First-principles data

Nb(CH3)3Cl2_ad → Nb(CH3)2Cl2_ad + CH3_ad on H-precovered NbSi2(10-12) (Si-term., 9.8 H_ad/nm²), surface cell area 1.53 nm² by rev-vdW-DF2 (remark: the layer rearranges into a higher form than its reference, and a lower one may exist) → length of the breaking Nb-C bond in the transition state 3.20 Å, magnitude of the TS imaginary frequency with the slab atoms held fixed 168 cm-1, transition-state net Bader charge of the adsorbate -1.22 e, ZPE difference between transition state and initial state -0.03 eV